Calculated properties

Task: estimate the PBE+SOC result for hexagonal nickel selenide [P6_3/mmc] (at a pressure of 3 GPa).
Answer: density of states within about 0.2 eV of the Fermi level 0.599 states/eV per atom and mean Fermi velocity 4.389 10⁵ m/s

Q: What does PBE give for ZrTiCu2 [P4mm] (+1% biaxial strain in the (001) plane)?
A: The density of states within about 0.4 eV of the Fermi level is 1.014 states/eV per atom, the spin polarisation near the Fermi level is -1.60 % and the largest spin moment on one atom is 1.106 μB.

Q: What does rev-vdW-DF2 give for MoSeTe [P-6m2]?
A: The lowest optical phonon at the zone centre (negative if imaginary) is 26.53 cm⁻¹.

Task: estimate the PBEsol result for stannite-type Cu2FeGeSe4.
Answer: net moment 0.0 μB/atom

Q: What does r2SCAN give for Al2BN3 [P6_3mc]?
A: The mean electron mass is 0.49 m_e.

Q: What does PBEsol give for MgGeO2 [Cmc2_1]?
A: The lattice constant a is 4.265 Å, the lattice constant b is 4.483 Å, the lattice constant c is 9.902 Å, the density is 4.524 g/cm³ and the mean distance to the nearest neighbour is 1.933 Å.

Task: estimate the PBEsol result for PtNi3Ti2Si2 [Pm] (+2.4% strain along the [001] axis, no transverse cell relaxation).
Answer: density of states within about 0.2 eV of the Fermi level 0.458 states/eV per atom, energy relative to the unstrained cell 5.299 meV/atom and uniaxial stress, positive in tension 5.562 GPa

Q: What does WC give for CsCl-type LaHg [Pm-3m] (+1.5% biaxial strain in the (001) plane)?
A: The calculated band gap is 0.0 eV.

Task: estimate the MACE-MPA-0+D3(BJ) (machine-learned potential) result for Al4Te2SeS [P3m1] (at a pressure of 2 GPa).
Answer: lowest optical phonon at the zone centre (negative if imaginary) 32.94 cm⁻¹

Q: What does PET-OMat-S (machine-learned potential) give for Ti3Nb3SnSb [R3]?
A: The bulk modulus is 130 GPa.

Task: estimate the vdW-DF2 result for half-Heusler NbCoSb [F-43m] (+2.4% biaxial strain in the (001) plane).
Answer: mean Fermi velocity 1.605 10⁵ m/s, energy relative to the unstrained cell 14.54 meV/atom and mean in-plane stress, positive in tension 4.448 GPa

Q: What does rev-vdW-DF2 give for SrTiO3 (strontium titanate) [Imma] (remark: doubtful)?
A: The hole mass (harmonic mean over directions) is 1.432 m_e.